Computed values

At the HSE06 hybrid DFT level, the Pt 4f7/2 core level of platinous sulfide (space group P4_2/m, No. 84) shows a core-level binding energy referenced to the VBM of 70.31 eV. According to HSE06 hybrid DFT, the O 1s core level of SrZnO2 (space group Pnma) has a core-level binding energy referenced to the VBM of 526.67 eV. At the r2SCAN meta-GGA level, the Se 3d core level of cristobalite-like germanium(IV) selenide (space group I-42d, No. 122) (reference: 2H-NbSe2, in space group 194) shows a core-level binding energy referenced to the VBM of 53.56 eV, a core-level shift (CLS) of 0.46 eV, a core-level shift in the initial-state approximation of -0.15 eV and a final-state relaxation component of ΔBE of 0.61 eV. At the HSE06 hybrid DFT level, the P 2p3/2 core level of KPO2NH (space group R-3, No. 148) shows a core-level binding energy referenced to the VBM of 129.92 eV. According to HSE06 hybrid DFT, the Ti 2p3/2 core level of barium zirconium titanium oxide Ba4Zr3TiO12 (space group I4mm, No. 107) has a core-level binding energy referenced to the VBM of 455.58 eV. At the HSE06 hybrid DFT level, the In 3d5/2 core level of indium manganite (space group P6_3/mmc, No. 194) shows a core-level binding energy referenced to the VBM of 440.81 eV. At the r2SCAN meta-GGA level, the In 3d core level of InSbS3 (space group Pnma, No. 62) (reference: indium, in space group 139) shows a core-level binding energy referenced to the VBM of 443.49 eV, a core-level shift (CLS) of -0.41 eV, a core-level shift in the initial-state approximation of -1.24 eV and a final-state relaxation component of ΔBE of 0.83 eV. At the HSE06 hybrid DFT level, the Cd 3d5/2 core level of magnesium cadmium telluride MgCd3Te4 (space group P-43m, No. 215) shows a core-level binding energy referenced to the VBM of 402.04 eV. At the r2SCAN meta-GGA level, the O 1s core level of Bi2MoO6 (space group Pca21) (reference: IrO2, in space group 136) shows a core-level binding energy referenced to the VBM of 528.14 eV, a core-level shift (CLS) of -1.86 eV, a core-level shift in the initial-state approximation of -2.69 eV and a final-state relaxation component of ΔBE of 0.83 eV. According to r2SCAN meta-GGA, the In 3d core level of bismuth indate (space group Pnma, No. 62) (reference: indium, in space group 139) has a core-level binding energy referenced to the VBM of 443.05 eV, a core-level shift (CLS) of -0.85 eV, a core-level shift in the initial-state approximation of -2.32 eV and a final-state relaxation component of ΔBE of 1.47 eV. According to r2SCAN meta-GGA, the Ge 3d core level of orthorhombic copper metagermanate (reference: germanium, in space group 227) has a core-level binding energy referenced to the VBM of 29.80 eV, a core-level shift (CLS) of 0.44 eV, a core-level shift in the initial-state approximation of -0.55 eV and a final-state relaxation component of ΔBE of 0.99 eV. At the r2SCAN meta-GGA level, the Sn 3d core level of strontium tin oxide (space group Imma, No. 74) (reference: white tin, in space group 141) shows a core-level binding energy referenced to the VBM of 484.28 eV, a core-level shift (CLS) of -0.62 eV, a core-level shift in the initial-state approximation of -2.40 eV and a final-state relaxation component of ΔBE of 1.78 eV. According to r2SCAN meta-GGA, the O 1s core level of zirconium tin oxide ZrSnO3 (space group R-3, No. 148) (reference: IrO2, in space group 136) has a core-level binding energy referenced to the VBM of 529.50 eV, a core-level shift (CLS) of -0.50 eV, a core-level shift in the initial-state approximation of -1.83 eV and a final-state relaxation component of ΔBE of 1.33 eV. At the r2SCAN meta-GGA level, the Nb 3d core level of foordite (tin niobate) (reference: niobium, in space group 229) shows a core-level binding energy referenced to the VBM of 205.76 eV, a core-level shift (CLS) of 3.46 eV, a core-level shift in the initial-state approximation of 2.02 eV and a final-state relaxation component of ΔBE of 1.44 eV. At the HSE06 hybrid DFT level, the Ti 2p3/2 core level of perovskite GdTiO3 shows a core-level binding energy referenced to the VBM of 453.75 eV. At the r2SCAN meta-GGA level, the Al 2p core level of indium aluminum nitride InAlN2 (space group Pmc2_1, No. 26) (reference: aluminium, in space group 225) shows a core-level binding energy referenced to the VBM of 71.63 eV, a core-level shift (CLS) of -1.07 eV, a core-level shift in the initial-state approximation of -2.70 eV and a final-state relaxation component of ΔBE of 1.63 eV. At the r2SCAN+U level, the W 4f7/2 core level of aluminum tungsten oxide AlWO4 (space group C2/m, No. 12) shows a core-level binding energy referenced to the VBM of 33.69 eV. According to HSE06 hybrid DFT, the O 1s core level of ilmenite-type ZnTiO3 (space group R-3) has a core-level binding energy referenced to the VBM of 526.43 eV. According to HSE06 hybrid DFT, the Ti 2p3/2 core level of anatase titanium(IV) oxide has a core-level binding energy referenced to the VBM of 455.28 eV. According to r2SCAN meta-GGA, the Ge 3d core level of Ge3SiO8 (space group P3_221, No. 154) (reference: germanium, in space group 227) has a core-level binding energy referenced to the VBM of 28.57 eV, a core-level shift (CLS) of -0.79 eV, a core-level shift in the initial-state approximation of -2.28 eV and a final-state relaxation component of ΔBE of 1.49 eV. According to HSE06 hybrid DFT, the S 2p3/2 core level of SrNi2S4 (space group P21/m) has a core-level binding energy referenced to the VBM of 160.66 eV. At the r2SCAN meta-GGA level, the V 2p core level of Mg2V2O7 (space group P-1) (reference: vanadium, in space group 229) shows a core-level binding energy referenced to the VBM of 514.52 eV, a core-level shift (CLS) of 2.42 eV, a core-level shift in the initial-state approximation of 0.34 eV and a final-state relaxation component of ΔBE of 2.08 eV. According to HSE06 hybrid DFT, the C 1s core level of 3R β-cuprous thiocyanate (space group R3m, No. 160) has a core-level binding energy referenced to the VBM of 285.13 eV. According to HSE06 hybrid DFT, the N 1s core level of silicon dicarbodiimide (space group Pn-3m, No. 224) has a core-level binding energy referenced to the VBM of 396.30 eV.